Computed values

Sr₂MgPd₄Si₃ [P4̄m2], Pb_Si center (4-fold site), 1 in 12 | DFT-r2SCAN | electronic DOS in a window of about ±0.4 eV centered on the Fermi energy: 0.483 states/eV per atom
HfZr₂Au [P4/mmm] | DFT-PBEsol | electronic DOS in a window of about ±0.4 eV centered on the Fermi energy: 0.820 states/eV per atom
YLuHf4C3N3 [P2/m] | DFT-HSE06 | electronic DOS in a window of about ±0.4 eV centered on the Fermi energy: 0.119 states/eV per atom
half-Heusler MnRhSb, In_Sb center, 1 in 8 | DFT-PBEsol | electronic DOS in a window of about ±0.4 eV centered on the Fermi energy: 0.676 states/eV per atom | spin polarization ratio near the Fermi energy: 5.12 % | net spin magnetisation per cell: 26.84 Bohr magnetons | maximum local spin moment: 3.706 Bohr magnetons
WSTe [F-43m] | HSE12s | electronic DOS in a window of about ±0.4 eV centered on the Fermi energy: 0.580 states/eV per atom
MoSi2-type Au₂Al, Hg_Al center, 1 in 9 | DFT-r2SCAN | electronic DOS in a window of about ±0.4 eV centered on the Fermi energy: 0.237 states/eV per atom
Y₂PdGa₇ [P4̄m2], Ga_Y⁰ center, 30-atom cell | DFT-PBEsol | electronic DOS in a window of about ±0.4 eV centered on the Fermi energy: 0.305 states/eV per atom
LaRuNiGa₂ [P4/nmm], V_Ga⁰ center (4-fold site), 30-atom cell | BEEF-vdW | electronic DOS in a window of about ±0.4 eV centered on the Fermi energy: 0.671 states/eV per atom
Ti2Pt3Zn2 [R-3m], Al substituting for Zn, 1 in 8 | rev-vdW-DF2 | electronic DOS in a window of about ±0.4 eV centered on the Fermi energy: 0.583 states/eV per atom
AgAl7 [Fm-3m], Li substituting for Ag, 1 in 4 | DFT-HSE06 | electronic DOS in a window of about ±0.4 eV centered on the Fermi energy: 0.313 states/eV per atom
YNiAu [P2₁/c] | DFT-HSE06 | electronic DOS in a window of about ±0.4 eV centered on the Fermi energy: 0.480 states/eV per atom
Ir7Al [Fm-3m], Sn substituting for Al, 1 in 4 | DFT-HSE06 | electronic DOS in a window of about ±0.4 eV centered on the Fermi energy: 0.548 states/eV per atom
Hf₄Mn₂Fe₅Co [C2/m] | DFT-HSE06 | electronic DOS in a window of about ±0.4 eV centered on the Fermi energy: 0.299 states/eV per atom | spin polarization ratio near the Fermi energy: 20.97 % | maximum local spin moment: 3.130 Bohr magnetons
TaTiMo₂Al₁₂ [Fmmm], Ge_Al center (next to 8 Al and 4 Mo), 1 in 24 | DFT-r2SCAN | electronic DOS in a window of about ±0.4 eV centered on the Fermi energy: 0.342 states/eV per atom
Ca₂AgZn₃Sn₄ [P4̄m2], Zn_Sn⁰ center (site 1 of 3), 30-atom cell | v2-sregTM | electronic DOS in a window of about ±0.4 eV centered on the Fermi energy: 0.294 states/eV per atom
Ba₈RhPt₃ [R3̄m], Oᵢ⁰ center, 24-atom cell | DFT-HSE06 | electronic DOS in a window of about ±0.4 eV centered on the Fermi energy: 0.506 states/eV per atom